Simulation summary

Compound & Symmetry & System & Method & Remark & Result \\
\hline
triclinic ZnAs2F12 & No. 2 & 2D slab, 1L & DFT-LDA & - & valence band maximum below the vacuum level 10.57 eV \\
cubic barium iron niobate (Ba2FeNbO6) & No. 225 & neutral Fe vacancy (V_Fe), 40-site supercell & DFT (PBEsol) & not the ground state; doubtful: the moment doesn't fit the electron count, so bands are partly filled on this k-mesh & total spin moment m_s of the cell 11.33 Bohr magnetons; maximum atom-resolved spin moment 3.019 Bohr magnetons \\
monoclinic ordered In0.4Al0.6P0.4As0.6(100) & No. 5 & film thickness 18.2 Å & TM & doubtful: it includes the strain energy of another functional's geometry & specific surface energy 1.08 J/m2 \\
cubic Ni7Mn & No. 225 & Fe substitutional on Mn (Fe_Mn), 1/4 substitution & DFT (r2SCAN) & - & average DOS within approximately ±0.4 eV of the Fermi level 0.912 states/eV per atom; near-E_F spin polarization -66.80 %; total spin moment m_s of the cell 33.52 Bohr magnetons; maximum atom-resolved spin moment 3.601 Bohr magnetons \\
tetragonal InPu(110) & No. 123 & film thickness 13.2 Å & DFT (PBEsol) & - & specific surface energy 1.09 J/m2 \\
ScCu2InO4 & C2/m & Ti substituting for Sc, 1 in 4 & DFT (r2SCAN) & - & lattice constant a 11.61 angstrom; cell length b 3.243 angstrom; lattice constant c 11.29 angstrom; average of the 6 shortest interatomic distances from the doping site 2.072 angstrom; relative change in volume per atom -0.810 % \\
In3Ir2 & - & (0001)-oriented film, thickness of about 11 Å, with substitution of the outermost In by Zn & DFT (r2SCAN) & - & average DOS within approximately ±0.2 eV of the Fermi level 0.423 states/eV per atom \\
KNaHg2Br6 & R-3 & - & DFT (PBEsol) & - & elastic tensor component C33 15.40 GPa; elastic tensor component C44 3.63 GPa; Poisson's ratio from the Hill-averaged bulk and shear moduli 0.315; polycrystalline longitudinal elastic wave velocity v_l 1.982 km/s; shear sound speed (polycrystalline) 1.029 km/s; θ_D from elastic constants 105.1 K \\
orthorhombic Au5Rb7O2 & No. 71 & F substitutional on O (F_O), 1/4 substitution & DFT (PBEsol) & doubtful: the cells may differ in a second way, such as a distortion that only some of them made, so their differences needn't come from the stated change & theoretical maximum gap around the Fermi energy 0.740 eV; theoretical HOMO-LUMO gap 0.000 eV \\
monoclinic ordered In0.25Al0.75P0.75As0.25 & No. 5 & neutral P-on-As antisite defect (P_As), 48-atom cell, μ_i = μ_i(pure element) & vdW-DF-cx & doubtful: it includes the strain energy of another functional's geometry & E_form -0.30 eV \\
Sc3GaO & - & (110) film, about 13 Å thick (on the ordered crystal's own axes), with In for the outermost Sc & DFT (PBEsol) & - & average DOS within approximately ±0.2 eV of the Fermi level 0.576 states/eV per atom \\
orthorhombic WTa2Ge6 & No. 21 & - & HSEsol & - & average DOS within approximately ±0.4 eV of the Fermi level 0.236 states/eV per atom \\